Within r2SCAN, ordered Ge0.75Si0.25(001) surface in P-4m2, tetragonal (terminated by Ge over Si, from the bulk band edges) is found to have an ionization potential of 4.76 eV.